Simulation summary

DFT (PBEsol) predicts that SiGeO₄ (No. 65) (remark: doubtful: two programs disagree under PBEsol) has a bulk modulus of 262 GPa. SevenNet-l3i5 (machine-learned potential) gives MoTi5ZrN7 (R3m) a bulk modulus of 282 GPa. SevenNet-l3i5 (machine-learned potential) predicts that HfPdCu (I4mm) has a bulk modulus of 154 GPa. SOGGA11 predicts that intermetallic Pd₃InSn₂ (No. 187) has a bulk modulus of 102 GPa. EAM (force field) gives intermetallic Ti₃Co₂Au₃ (No. 189) a bulk modulus of 129 GPa. vdW-DF2 predicts that KInBiH (P3m1) has a bulk modulus of 17 GPa. MACE-MPA-0 (machine-learned potential) gives NpPd2Si2 (I4/mmm) (remark: not the ground state) a bulk modulus of 133 GPa. rev-vdW-DF2 gives TiZrSnSe₆ (titanium zirconium tin selenide) (No. 149) a bulk modulus of 33 GPa. HSE06 hybrid DFT predicts that Zr₂Ir₃CuSi₄ (zirconium iridium copper silicide) (No. 115) has a bulk modulus of 206 GPa. PET-OMat-S (machine-learned potential) predicts that Ni₂Pd₂Ag₄Fe₁₁Mn (No. 107) has a bulk modulus of 101 GPa. rVV10 gives ZnCoSe2 (P-4m2) (remark: not the ground state) a bulk modulus of 26 GPa. HSE06 hybrid DFT gives intermetallic TaMoCo₃Ni₃ (No. 38) a bulk modulus of 272 GPa. DFT-LDA predicts that Ba2RuZnN (P4/mmm) has a bulk modulus of 71 GPa. MACE-MPA-0 (machine-learned potential) gives HfTi2PdNi3P4 (Pm) (on the lattice of HfTi2PdNi3As4) a bulk modulus of 88 GPa. DFT (PBEsol) predicts that TaNbInSi (tantalum niobium indium silicide) (No. 164) has a bulk modulus of 132 GPa. MACE-MPA-0 (machine-learned potential) gives intermetallic HfTiAg (No. 107) a bulk modulus of 108 GPa.